Computed values

HSE06 with independent particles run on Pb2CdMn2Se3Br4 (C2/m), wavelength: 193 finished: α_HSE06(193 nm) = 123.39 per μm, independent-particle optical dielectric constant from the HSE06 band structure = 6.15, Vd (HSE06 bands) = 10.9